According to HSE06 hybrid DFT, Sb on Se's site in free-standing monolayer 2H-WSe2 (remark: such sites, shapes and spins missed their lab check) has a distance from the Sb atom to its nearest neighbour, W (charge -1) of 2.74 Å and a Bader charge of the Sb atom (charge -1) of -0.04 e.
According to transition-state theory on rev-vdW-DF2//r2SCAN+rVV10 (no better than guessing on published processes), the initial uptake of MoCl5 after the inhibitor acetylacetone (enol) (100 Pa; a layer with a one-molecule gap in each cell wherever it stays) on adsorbate-free Mo(110) against model SiOCH (methylated a-SiO2, 2.8 Si-bound CH3 and 1.4 OH per square nanometre) (precursor at 10 Pa) (remark: this method missed its lab check on sticking probabilities; first steps on ideal surfaces, not a film's selectivity; one patch of a glass that a learned potential made; the limits are for a further step that takes 1 s or no time; the slab may have a lower form; this approach missed its lab check on selectivity; uptake on Mo(110) may be too high) has a lower limit of log10 of the uptake rate on Mo(110) over that on SiOCH (550 °C) of 1.3 and a upper limit of log10 of the uptake rate on Mo(110) over that on SiOCH (550 °C) of 4.4.
According to r2SCAN+rVV10, a surface Mg atom (bonded to 3 F and 2 O, and to O of the adsorbate; 0.6 Å below the adsorbate-free surface's top heavy atom; one of 3 alike) beside adsorbed atomic O on fluorinated MgO(111), with 13.1 bridging F per nm² (coverage 1.09 per nm²) (remark: a bond of the surface opens) has a shortest bond length Mg-F of 1.90 Å, a longest bond length Mg-F of 2.04 Å, a bond length Mg-O of 2.21 Å and a bond length Mg-O (to the adsorbate) of 1.93 Å.
According to BEEF-vdW on rescaled rev-vdW-DF2 geometries, substitutional Ga at a site 5.4 Å below the Cu(100) surface (remark: the same calculation in rev-vdW-DF2 missed its lab check on pure metals) has a substitution energy (Ga taken from gaseous GaH3 minus 3/2 H2, Cu returned to solid Cu) of -1.73 eV.
At the r2SCAN meta-GGA level, an O atom (bonded to 1 In and 3 Zn; 3.07 Å from the defect) at an O vacancy holding one H (charge +1; as H on metal; the missing O was bonded to 1 In, 1 Ga and 2 Zn; nearest metals Zn at 2.1 Å, Ga at 2.1 Å, In at 2.1 Å, Zn at 2.3 Å and Zn at 3.3 Å) in InGaZnO4 in the amorphous state (remark: such values missed their lab check; a learned potential made the glass) shows a quadrupole coupling C_Q of ¹⁷O of 3.03 MHz and a field-gradient asymmetry η of 0.17.
According to DFT-LDA, indium-doped Ga0.75Sc0.25N, hexagonal BN-like polymorph with planarity enforced, 4.17% cation-site doping (stress-free, one quasi-random Ga34Sc12In2N48 cell) (remark: not checked against measurements) has an energy relative to the wurtzite phase of 250.8 meV per formula unit.
At the ωB97M-V/SMD//B3LYP-D4 level, the first intermediate in the aqueous cleavage of the Si-O bond of SiF3-OB(OH)3⁻ (a cluster model of borosilicate glass) by water (helped by H3PO4) (3 further explicit waters, etchant at 1 mol/L, associative path; at this point: adduct) shows a Si-O Wiberg bond order (bond to the leaving group) of 0.74, an intrinsic atomic orbital charge on the central Si of 2.02 e and an intrinsic atomic orbital charge on the leaving O of -0.91 e.
At the r2SCAN ΔSCF on r2SCAN+rVV10 geometries level, a surface Ti atom (bonded to 5 N, and to O of the adsorbate; 0.1 Å below the adsorbate-free surface's top heavy atom; one of 2 alike) beside the adsorbed product of the step Ru(dmbd)(CO)3 → Ru(dmbd)(CO)2* + CO* (dmbd = 2,3-dimethylbutadiene) on clean TiN(100) (coverage 0.86 per nm²) (remark: its lab check passed, but had no case like this; its calibration, in a metal, may not carry over; the product may have lower forms) shows a core-level Ti 2p3/2 binding energy (from the Fermi level, calibrated to one measured line) of 454.93 eV.
According to ωB97M-V without VV10//ωB97X-D3(BJ), gaseous Co(acac)3 (name: tris(acetylacetonato)cobalt) has a dipole moment of 0.02 D.
At the B3LYP-D4/C-PCM level, the Al-O bond-breaking reaction in aqueous etching of Al silicate by the Cl⁻ ion (cluster model Al(OH)2(H2O)-OSi(OH)3) (3 further explicit waters, etchant at 1 mol/L, a path on which the metal first binds the new group) (remark: this method missed its lab check; the metal has fewer neighbors than in many solids, so may react far more easily than its film; the metal may hold too few waters; ωB97M-V's barriers on metals are below measured ones; forms with a further bridge, which can be much lower, were left out) shows a Gibbs energy rise at 25 °C (between the two points that set ωB97M-V's barrier) of 64.6 kJ/mol.
At the r2SCAN ΔSCF on r2SCAN+rVV10 geometries level, an O atom (bonded to C) of intact adsorbed CO on non-crystalline HfO2 carrying 6.7 OH per nm² of surface (coverage 0.84 per nm²) (remark: not checked against measurements; one small patch, and a learned potential made the glass; less sure, as electrons probably drifted into a level that the hole pulls down) shows a core-level O 1s binding-energy shift (relative to O bonded to C in gaseous CO) of -2.69 eV and a final-state (screening) part of the O 1s shift (relative to O bonded to C in gaseous CO) of -3.04 eV.
According to RPBE//r2SCAN+rVV10, the reaction O-H* + MoO2Cl2 → O-MoO2Cl* + HCl (first ligand exchange) on hydroxylated rutile SnO2(110) with 4.7 on-top OH and 4.7 bridging OH per square nanometre (1.29 nm² cell) (remark: r2SCAN+rVV10 missed its lab check on barriers; sensitive to the slab's thickness) has an activation barrier (from the adsorbed state) of 0.57 eV, a transition-state energy (relative to the separated reactants) of 1.00 eV, a reverse barrier (from the adsorbed products) of 0.23 eV and an overall barrier (largest rise from any state to a later one, desorption included) of 1.00 eV.